formula & space group & system & method & remark & result \\
\hline
Ga2O3 (amorphous) & - & Ga atom (bonded to 4 O at 1.82 to 1.89 Å), quenched sample no. 5, free of defects & LAK on r2SCAN geometries & such values missed their lab check; a learned potential made the glass & C_Q (e²qQ/h) of ⁷¹Ga 18.9 MHz \\
α-quartz silica & - & O self-interstitial neighboring Sn substituting for Si, most stable geometry for each charge state & r2SCAN & not checked against measurements & P_min (q = 0), lowest principal value of the elastic dipole tensor P_ij (P > 0 for expansion) 2.3 eV; intermediate principal elastic dipole component, charge 0 (sign convention: positive = expansive) 6.2 eV; P_1 in the 0 charge state (elastic dipole principal values ordered P_1 ≥ P_2 ≥ P_3, positive for dilatation of the crystal) 11.0 eV \\
the aqueous cleavage of the Si-O bond of Si(OH)2F-OSi(OH)3 (a cluster model of SiO2) by water & - & 2 further explicit waters, in pure water, an alternative to the lowest path found, associative path & ωB97M-V/C-PCM//B3LYP-D4 & this method missed its lab check & Gibbs energy of activation at 25 °C taken as the largest increase from the reactants or any preceding minimum 65.9 kJ/mol \\
amorphous oxide of Ga and Zn in the atomic ratio 2:1 & - & O atom (bonded to 2 Ga and 1 Zn; 3.21 Å from the defect) at interstitial H (charge +1; as a hydroxyl; nearest metals Ga at 2.4 Å, Ga at 2.4 Å, Ga at 2.6 Å, Ga at 2.9 Å and Ga at 2.9 Å) & r2SCAN & such values missed their lab check; a learned potential made the glass; includes a lasting rearrangement of the glass & ¹⁷O quadrupole coupling C_Q (eQV_zz/h) 5.64 MHz; quadrupolar asymmetry 0.57 \\
an extra H atom in amorphous Ru70Ta30 & - & in one cell, at the highest saddle of the easiest endless path, with nearby atoms Ru 1.68, Ta 1.93, Ta 1.94 Å away & r2SCAN & a learned potential made the glass & ω_im of H in the fixed host, lowest of three modes 544 1/cm; vibrational wavenumber of H in the frozen host (intermediate of three modes) 1346 1/cm; wavenumber of the highest of three localised hydrogen modes in a rigid host 1754 1/cm \\
Si–C bond cleavage by aqueous HF2⁻ in the low-k organosilicate cluster model Si(OH)3-CH3 & - & no further explicit waters, etchant at 1 mol/L, associative path & PBE0-D3(BJ)/SMD//B3LYP-D4 & this method missed its lab check; B3LYP-D4 and ωB97M-V disagree, so the saddle may be misplaced; with so few waters the barrier may be far off & Gibbs energy of activation at 25 °C taken as the largest increase from the reactants or any preceding minimum 146.7 kJ/mol; log10 of the pseudo-first-order Eyring rate constant per bond in s⁻¹ at 25 °C and 1 mol/L etchant -12.9 \\
monoclinic zirconia & P21/c & Co substituting for Zr, charge 0, spin 5/2, about C1 symmetry, nucleus: Co with 6 O at 1.84 to 2.15 Å, part of the defect and with the most spin & HSE06 & not checked against measurements & e²Qq/h (⁵⁹Co) 154 MHz; η_EFG 0.21 \\
Co (cobalt) & Fm-3m & interstitial C paired with Ti substituting for Co, supercell of 108 sites, pair distance 3.92 Å, 1 shared host neighbour, C with 6 neighbouring Co & r2SCAN & - & shortest C-Co interatomic distance 1.85 Å \\
N absorbed interstitially beneath the Si/Ti mixed-terminated (131) surface of C54-type TiSi2 & - & axes a < b < c, 1.4 N atoms/nm², most stable site at most 2.15 Å below the surface & BEEF-vdW on rescaled rev-vdW-DF2 geometries & the same calculation in rev-vdW-DF2 missed its lab check on pure metals & E_abs = E(host + N) − E(host) − [E(NH3, gas) − 3/2 E(H2, gas)] 0.83 eV; relative energy vs. surface N 1.48 eV \\
amorphous In-Ga oxide (In:Ga = 1:5) & - & O atom (bonded to 3 Ga; 3.61 Å from the defect) at an O vacancy holding one H (charge +1; as H on metal; the missing O was bonded to 1 In and 2 Ga; nearest metals Ga at 2.0 Å, In at 2.1 Å, Ga at 3.0 Å, Ga at 3.1 Å and Ga at 3.6 Å) & r2SCAN & not checked against measurements; a learned potential made the glass; without the cell's charged background, about 0.2 eV higher per unit of positive charge; with the core hole its sign may differ & O 1s binding energy shift without final-state effects, relative to the O average in the defect-free film 0.28 eV; change in the atom's initial-state O 1s binding energy on introducing the defect -0.03 eV \\
Ta(NH3)Cp(CO)3 adsorbed on N-terminated ε-TaN(10-11) & - & - & r2SCAN+rVV10//rev-vdW-DF2 & the same calculation in rev-vdW-DF2 missed its lab check; some starts fell apart, so it may be short-lived & E_form (ref. Ta(s), CH4(g), H2O(g), NH3(g), H2(g)) 6.67 eV \\
amorphous Al2O3 with 7.2 OH per nm² & - & surface O atom (bonded to H and Al, and to Zn of the adsorbate; 0.5 Å below the adsorbate-free surface's top heavy atom) beside the adsorbed product of the step O-H* + ZnEt2 → O-ZnEt* + C2H6, coverage 0.90 per nm² & r2SCAN+rVV10 & one small patch, and a learned potential made the glass; the surface is metastable, as it has a lower form; the product may have lower forms & bond length d(O-H) 0.96 Å; bond length d(O-Al) 1.89 Å; surface–adsorbate O–Zn bond length 1.93 Å \\
h-BN & P63/mmc & C on B's site next to a vacancy of B, at the measured lattice, charge -1, spin 1/2, about Cs symmetry, nucleus: B with 3 N at 1.38 to 1.47 Å, 2.86 Å from the atom with the most spin & PBEsol on HSE06 geometries & - & ¹¹B isotropic HFCC -4.43 MHz; axial part b of the boron-11 hyperfine tensor (where A∥ = a + 2b) 3.10 MHz; e²qQ/h for ¹¹B 3.34 MHz; spin-up minus spin-down electron count in the atom's Voronoi cell 0.000 electrons \\
RhH(PF3)3 + N2O → RhH(O)(PF3)3 + N2 (O transfer, gas phase) & - & - & PW6B95-D3(BJ)//ωB97X-D3(BJ) & the same calculation in ωB97M-V missed its lab check on activation energies; a far lower saddle may exist & activation enthalpy ΔH‡ at 298 K for the singlet pathway from isolated reactants 177.8 kJ/mol \\
bare Cu(111) & - & Al atom (bonded to 3 Cl, and to 3 Cu of the surface) of intact adsorbed Al2Cl6, coverage 1.14 per nm² & RPBE ΔSCF on r2SCAN+rVV10 geometries & not checked against measurements; partly dissociated, with a bond stretched by over 18%; at best metastable, as a reacted form is lower & XPS chemical shift of Al 2p3/2 vs. Al bonded to 4 Cl in Al2Cl6(g) (adsorbate-free surface work function added) -3.69 eV \\
intermediate of the gas-phase addition MoO2(acac)2 + NH3 → Mo(NH2O)(acac)2(OH) & - & singlet, whose only reacting bonds are the old H-N and the new N-O; acac: acetylacetonate & ωB97X-D3(BJ) & - & molar entropy at 298 K and 1 bar referenced to the isolated reactants -150.4 J/(mol K); Hirshfeld fragment charge (first reactant) -0.52 e \\
GaN (gallium nitride) & - & Sb substituting for Ga, charge state +1, 1 unpaired electron, free-carrier scattering neglected, defect concentration 1 × 10²⁰ cm⁻³ & r2SCAN + T-matrix and Boltzmann transport & this method missed its lab check on dopants that give free carriers; the defect's scattering is probably a little low; leaves out scattering by the defect's spin or reorientation & mean phonon-defect scattering rate at 1 THz (force-constant perturbation only) 10 ns⁻¹; mean phonon-defect scattering rate at 1.5 THz (force-constant perturbation only) 350 ns⁻¹; mean phonon-defect scattering rate at 2 THz (force-constant perturbation only) 250 ns⁻¹; mean phonon-defect scattering rate at 3 THz (force-constant perturbation only) 80 ns⁻¹; mean phonon-defect scattering rate at 4 THz (force-constant perturbation only) 65 ns⁻¹; mean phonon-defect scattering rate at 6 THz (force-constant perturbation only) 41 ns⁻¹ \\
the gas-phase protolysis SnH3Cl + H2 → SnH4 + HCl & - & - & ωB97M-V//ωB97X-D3(BJ) & this method missed its lab check on activation energies & activation enthalpy ΔH‡ at 298 K for the singlet pathway from isolated reactants 191.6 kJ/mol \\
4H-silicon carbide & P63mc & P substituting for Si neighboring Cl substituting for C, 4H polytype, charge +1, spin 1/2, on the hexagonal site of C and the hexagonal site of Si, about Cs symmetry, nucleus: C with 4 Si at 1.88 to 1.90 Å, 4.4 Å from the atom with the most spin & DD-PBE0 on HSE06 geometries & - & isotropic HFCC for ¹³C 23.0 MHz; ¹³C anisotropic hyperfine parameter b (A∥ = a + 2b) 1.41 MHz; spin-up minus spin-down electron count in the atom's Voronoi cell 0.015 electrons \\
PbTiO3 (perovskite, 8 f.u. cell, 1 Zr in place of Ti) & - & fully relaxed, P4mm, pseudocubic setting, a ≤ b ≤ c & LDA & the same calculation in PBEsol on the r2SCAN+rVV10 structure missed its lab check; functionals give different forms of the perovskite cell & high-frequency dielectric constant along a 7.40; relative permittivity at optical frequencies for E ∥ b 7.40; optical dielectric constant along the c axis 6.91 \\
reaction Ni(dmap)2* → Ni(CH3N(CH3)CH2C(CH3)O)(dmap)* + H* on Ni/Si-terminated NiSi(111) precovered with 3.9 CH3 per nm² & - & 1.54 nm² cell, dmap: 1-dimethylamino-2-propoxide & RPBE//rev-vdW-DF2 & the barrier may be far too high, as the path may not begin at the reactant's lowest pose; the layer rearranges into a higher form than its reference, and a lower one may exist; the clean surface was searched harder than the layer; it binds differently on the clean surface & change in transition-state energy from the clean surface, with both energies relative to the gas 3.80 eV \\
Re_6/β-Si3N4(10-10), NH2 density 4.5 nm⁻², NH density 4.5 nm⁻² & - & lowest total energy among the structures sampled, no cluster-surface reaction & HSE06+D3(BJ)//r2SCAN+rVV10 & the same calculation in r2SCAN+rVV10 missed its lab check; may include a change of the surface itself; rests on an intact structure that is metastable against reacting with the surface & fragmentation energy into adsorbed clusters of 4 and 2 atoms 7.02 eV \\
ZnInGaO4 (indium gallium zinc oxide) & R3m & Nb substituting for In, ordered host, defect charge +2, carrier scattering of phonons omitted, direction-averaged & PBEsol (partly with r2SCAN force constants) + T-matrix and Boltzmann transport & the same calculation in r2SCAN missed its lab check on dopants that give free carriers; the defect's scattering is probably a little low; the change in the bonds probably reaches beyond the atoms calculated; the real, disordered material conducts heat much less well & critical defect density n_c for a 50% loss of lattice thermal conductivity (LTC) at room temperature 8.5e+20 cm⁻³ \\
reaction Ru(CH2CHCHCH2)(PhEt)* → Ru(PhEt)* + CH2CHCHCH2* on Ru(0001) precovered with 1.3 PhEt per nm² & - & 1.59 nm² cell, PhEt: ethylbenzene & rev-vdW-DF2 & this method missed its lab check on clean surfaces' barriers; the barrier may be far too high, as the path may not begin at the reactant's lowest pose; DFT didn't follow the whole path & saddle-point energy with respect to the gaseous reactant -2.10 eV; change in transition-state energy from the clean surface, with both energies relative to the gas 0.77 eV \\